## one N atom replacing one O atom in amorphous In-Ga-Zn oxide (In:Ga:Zn atomic ratio 4:1:1), charge -1, as a nitride ion, with N bonded to In at 2.08 Å, In at 2.10 Å, In at 2.11 Å, In at 2.13 Å
DFT (r2SCAN) results
remark: a learned potential made the glass
highest harmonic wavenumber of the defect's atoms, with the host held: 671 cm-1
Bader charge of that N: -1.52 e

## β-Si₃N₄, substitutional Sb on the Si site, total magnetic moment 0 μB for q = +1 and 1 μB for q = 0
DFT (r2SCAN) results
remark: one charge is never the lowest (negative U); such barriers missed their lab check, and real ones can be far lower
Marcus capture barrier (electron capture at charge +1): 0.26 eV
classical capture barrier from the configuration-coordinate curves (hole capture at charge 0): 0.57 eV
Marcus capture barrier (hole capture at charge 0): 0.48 eV

## gas-phase dissociative electron attachment e⁻ + Mo(EtCp)(CO)(NO) → Mo(EtCp)(NO)⁻ + CO
ωB97M-V//ωB97X-D3(BJ) results
remark: not checked against measurements; far from the other functionals; the double hybrid and the other functionals disagree
thermochemical threshold energy at 0 K: 0.63 eV

## Ta at the Σ7 (321)[1̄11] STGB of bcc Mo, lowest-energy site, one solute atom per 0.93 nm²
DFT (r2SCAN) results
shortest Ta-Mo distance from the solute: 2.76 Å
Bader charge of the Ta solute: 0.66 e
Voronoi volume of the Ta solute: 18.7 Å³

## reaction Ru(C2H5)Cp(CO)2* → Ru(C2H5)Cp(CO)* + CO* on Ru(0001) precovered with 3.8 NH per nm², surface cell area 1.59 nm²
harmonic transition-state theory on RPBE//rev-vdW-DF2 results
remark: may be too fast, as any rise to the separated fragments isn't counted; the reactant is unbound in this method, so this means little
log10 of the forward rate constant in s⁻¹ (200 °C): 9.9
log10 of the forward rate constant in s⁻¹ (300 °C): 10.5
log10 of the forward rate constant in s⁻¹ (400 °C): 10.9

## non-crystalline SiO₂ with 4.1 surface OH groups per square nanometer, bis(ethylcyclopentadienyl)ruthenium adsorbed on a full inhibitor layer of trimethoxy(propyl)silane (bound by Si(nPr)(OMe)3 + H* → SiC5H13O2* + CH4O; 2.8 per nm²), 1.45 nm² supercell
transition-state theory on ωB97M-V//r²SCAN+rVV10 results
remark: not checked against measurements; one patch of a glass that a learned potential made; the slab has a lower form; with estimated vibrations
Arrhenius activation energy of molecular desorption (250 °C): 0.62 eV
log10 of the rate constant of molecular desorption in s⁻¹ (150 °C): 10.8
log10 of the rate constant of molecular desorption in s⁻¹ (250 °C): 12.3

## amorphous Al2O3 with 7.2 OH per nm², reaction [C4H10N]* + MoO2Cl2 → Cl* + [C4H10N]MoO2Cl at a full inhibitor layer of butylamine (bound by BuNH2 + OH* → C4H10N* + H2O; 3.6 per nm²), 1.11 nm² cell
ωB97M-V//r²SCAN+rVV10 results
remark: not checked against measurements; one patch of a glass that a learned potential made; the separated products may be too high; the slab has a lower form
reaction energy (from the separated reactants to the separated products): -0.07 eV

## clean W(110) surface, surface W atom (bonded to 10 W, and to Cl and Mo of the adsorbate; 0.1 Å above the adsorbate-free surface's top heavy atom; one of 2 alike) beside reacted MoOCl4 (split into Cl2Mo (on W), O (on W) and 2 × Cl (on W)), coverage 0.88 × 10¹⁴ cm⁻²
PBEsol ΔSCF on r²SCAN+rVV10 geometries results
remark: its lab check passed, but had no case like this; other products may be lower
core-level W 4f7/2 binding energy (from the Fermi level, calibrated to one measured line): 31.47 eV
core-level W 4f7/2 binding-energy shift (relative to the substrate's own line): 0.08 eV